When triclinic InV3O8 (space group P1, triclinic) is calculated with r2SCAN+U, the calculated VBM–CBM gap is 1.0 eV. We ran r²SCAN on SrZn2O3 (space group Immm) and found that its lattice contribution to the thermal conductivity along a at 300 K (Boltzmann transport, r2SCAN functional) is 4.53 W/(m K), its lattice contribution to the thermal conductivity along b at 300 K (Boltzmann transport, r2SCAN meta-GGA) is 5.01 W/(m K), its lattice thermal conductivity along the c axis at 300 K (BTE, r2SCAN) is 4.11 W/(m K), its Λ_50 at 300 K (phonon BTE, r2SCAN) is 15.2 nm, its average lattice thermal conductivity κ_L at 300 K without isotope scattering (Boltzmann transport equation, r2SCAN) is 4.58 W/(m K) and its fractional four-phonon contribution to the inverse lifetime of heat-carrying phonons at 300 K from Boltzmann transport theory at the r2SCAN level is 10.4 %. We ran r2SCAN, intrinsic part, bands filled at 300 K on tetragonal Hf2Ge (space group I4/mcm, tetragonal) and found that its unconventional spin Hall conductivity (r²SCAN, spin polarisation along the spin flow) is 94 ħ/e S/cm and its σ_SH (r2SCAN) is -233 ħ/e S/cm. We ran r²SCAN on rhombohedral Cu3TaTe3S (space group R3m, rhombohedral) and found that its high-frequency dielectric constant ε_∞ is 8.18. We ran HSEsol on zinc-blende GaP (space group F-43m) and found that its calculated min. direct gap is 2.84 eV, its calculated band gap in the presence of spin-orbit coupling is 2.10 eV, its calculated density is 4.19 g/cc and its decomposition energy (negative if stable) is -427 meV/atom. When it is measured, the smallest direct gap is 2.8 eV (zincblende, Γ15v to Γ1c), the band gap is 2.35 eV (sphalerite, 298 K) and the density is 4130 kg/m³ (cubic -43m). We ran r²SCAN on the (010) face of orthorhombic PtSnTe (space group Pca2_1, orthorhombic) and found that its vacuum work function is 5.0 eV. When cubic FeZn3 (space group Pm-3m, cubic) is calculated with r²SCAN, the modulus of rigidity (G) is 58 GPa and the E-modulus is 149 GPa. We ran r2SCAN, Reuss's bound at 300 K on monoclinic Gd6C3Cl5 (space group C2/m, monoclinic) and found that its r2SCAN Reuss-averaged bulk modulus at 300 K is 43.8 GPa. When monoclinic Na2ZnSn3 (space group Cm, monoclinic) is calculated with r2SCAN, from the optical spectrum, the plasma frequency of the Drude term is 2.50 eV. We ran r²SCAN on the (102) surface of Fe4CoSiB2 (space group I4/mcm) and found that its vacuum work function is 4.7 eV. When the (10-12) face of trigonal Hf2Zr3N4 (space group P-3m1, trigonal) is calculated with r²SCAN, the vacuum work function is 2.8 eV. We ran r²SCAN on hexagonal ScZnIn (space group P-62m, hexagonal) and found that its average volume per atom is 20 Å3/atom. We ran r²SCAN on the (102) face of tetragonal PaSc3Os4 (space group P4/mmm, tetragonal) and found that its surface formation energy is 2.3 J/m². We ran r2SCAN+rVV10 on cubic CdF2 and found that its magnetic moment per atom is 0.0 μ_B/atom. When the (021) surface of monazite-type BiPO4 (space group P21/c) is calculated with r²SCAN (remark: perhaps lowered by a distortion), the surface formation energy is 0.6 J/m². When LaPd2O4 (space group I41/a) is calculated with r²SCAN, the E_f is -1.8 eV atom⁻¹.